formula	symmetry	functional	remark	result
C49 TiGe₂(041) surface	-	r²SCAN	-	work function 4.69 eV
monoclinic Cu₂Cd₅InS₈	#6	r²SCAN	the magnetic order is undecided	largest local moment 0.16 μ_B; net magnetization 0.02 T; abs(P(EF)) 38 %; energy advantage of parallel spin alignment over the best alternative arrangement 2 meV per magnetic atom